Simulation summary

coherently strained Si0.5Ge0.5 on (001) silicon, Ge atom (bonded to 2 Si at 2.40 to 2.41 Å and 2 Ge at 2.43 to 2.44 Å; 3.9 Å from the defect's centre; 4.9 Å into the Si0.5Ge0.5 from the interface) at a Si vacancy (charge -1; spin moment 1 μB; 2.1 Å into the Si0.5Ge0.5 from the interface) in a stack by r2SCAN ΔSCF on HSE06 geometries (remark: atoms' shifts narrowly missed their lab check; one small model of the interface; the mean of any spin-split line) => Ge 2p core-level shift (CLS) from the mean binding energy inside the Si0.5Ge0.5 in the absence of the defect -0.28 eV